Simulation summary

Within r2SCAN, Y6In2N (#225) is found to have a G-modulus of 42 GPa and an E of 104 GPa. HfZn (#63) was studied in r2SCAN, where its G-modulus equals 70 GPa and its E equals 176 GPa. Within r2SCAN, CsDySiS4 (P212121) is found to have a G-modulus of 14 GPa and an E of 36 GPa. GeNbTe6 (#6) was studied in r2SCAN+D4, where its G-modulus equals 15 GPa and its E equals 38 GPa. AcIr2Zn4 (P42/mnm) was studied in r2SCAN, where its G-modulus equals 26 GPa and its E equals 73 GPa. GaGeO3 (P-31m) was studied in r2SCAN, where its G-modulus equals 64 GPa and its E equals 165 GPa. Within r2SCAN, HfCoAs (#62) is found to have a G-modulus of 101 GPa and an E of 258 GPa. Within PBEsol, Ti5Sn4 (P63/mcm) is found to have a G-modulus of 71 GPa and an E of 178 GPa. Within PBEsol, LaRhGe3 (#107) is found to have a G-modulus of 51 GPa and an E of 133 GPa. Within r2SCAN+rVV10, HfTa2C3 (#71) is found to have a G-modulus of 228 GPa and an E of 551 GPa. Within r2SCAN, Ti3TaC2N2 (#166) is found to have a G-modulus of 210 GPa and an E of 508 GPa. Within r2SCAN+rVV10, chalcopyrite copper gallium diselenide is found to have a G-modulus of 32 GPa and an E of 84 GPa. Within r2SCAN+rVV10, ordered GaSb0.5P0.5 (#122) is found to have a G-modulus of 45 GPa and an E of 112 GPa. CdSnAsP (Cc) was studied in r2SCAN+rVV10, where its G-modulus equals 28 GPa and its E equals 73 GPa. TaNi (#63) was studied in r2SCAN, where its G-modulus equals 67 GPa and its E equals 184 GPa. Ag8In (#139) was studied in r2SCAN, where its G-modulus equals 28 GPa and its E equals 76 GPa.